Computed values

Compound & Space group & Case & Functional & Remark & Result \\
\hline
ordered Sn$_{0.2}$Si$_{0.8}$ & Cm & - & WC & doubtful: it includes the strain energy of another functional's geometry & formation energy 0.09 eV per atom \\
cubic cadmium selenide & F-43m & uniaxial [110] strain of +1% & MACE-MPA-0 (machine-learned potential) & - & E$_{strain}$ 0.326 meV/atom; uniaxial stress σ (positive in tension) 0.344 GPa \\